Simulation summary

According to GGA-PBEsol, In6NbSbTe4 (C2/m) has an average Nb-site bond length (6 nearest neighbors) of 2.895 Å.